Q: What does r²SCAN+rVV10 give for WCl6 on trimethylsilylated α-cristobalite SiO2(101) (2.4 OSiMe3 and 2.4 OH per nm²) (molecularly adsorbed at 0.61 per nm²) (remark: not checked against measurements; one of several forms of this termination)?
A: The adsorption energy (negative if bound) is -0.50 eV.